DFT results

subsurface interstitial O under the Si/Ti-terminated TiSi(210) surface, axes b < c < a, the most weakly bound atom of an adsorbed layer of 10.3 O atoms/nm² (10 per cell), with the others left on the surface, most stable site 2.15 to 4.3 Å deep; rev-vdW-DF2; height h of O above the top atoms of the bare surface -4.06 Å; minimum O–Ti interatomic distance 2.01 Å; minimum O–Si interatomic distance 2.29 Å; distance from O to its nearest O neighbor in the adlayer 4.88 Å; AIM atomic charge q_O -1.32 e